{"formula": "Cu₄NbRh", "sg": "F-43m", "case": "iron incorporated on the rhodium sublattice (Fe_Rh), 1 in 4", "xc": "GGA-PBEsol", "electronic DOS in a window of about ±0.4 eV centered on the Fermi energy [states/eV per atom]": 0.516, "spin polarization near EF [%]": -16.84, "net spin magnetic moment per cell [μ_B]": 0.720, "maximum spin magnetic moment on a single atom [μ_B]": 1.859}